r²SCAN gives interstitial H near the Ge(001)/GeO2 interface (2.4 Å from interface 1 in a-GeO2, bonded to 1 O for q = +1 and to 1 O for q = -1) (remark: one site in one model; one charge is only metastable; the H stays a proton, with its electrons on the stack's own atoms; its depth differs with its charge; the same calculation in HSE06 missed its lab check) an E_t − E_v (+1/0), Ge of -0.28 eV.

r²SCAN gives a Ge dangling bond (backed by two Ge and one O) near the interface of Al2O3 on Ge(001) (0.2 Å into the Ge from interface 2, the lower (001) face of Ge against Al2O3) (remark: one site in one model; a metastable level in HSE06; the same calculation in HSE06 failed its lab check on Si and SiC) an E_t − E_v (+1/0), Ge of 0.06 eV.